According to GGA-PBEsol, Sn2PN3 (P2_1) (remark: doubtful: the cell and its end members may not have kept one structure) has a SnN2–SnP2 mixing energy (Pa-3 endmembers as reference) of 125.6 meV atom⁻¹.